Calculated properties

ThCr2Si2-type BaRu2As2, dilute Au impurity by r²SCAN (remark: it replaces Ru) => enthalpy of solution at saturation 0.93 eV, relaxation volume ΔV_rel 2.5 Å³ per solute atom